Calculated properties

Formula & Symmetry & Method & net magnetic moment μ [μB per atom] \\
\hline
TiNb4O5 & P4/m & r2SCAN+U & 0.00 \\
BaSr2PN & P6_3/mmc & r²SCAN & 0.00 \\
AgCu3V4O12 & R3 & r2SCAN+U & 0.00 \\
ordered InSe0.5S0.5 & R3m & HSEsol & 0.00 \\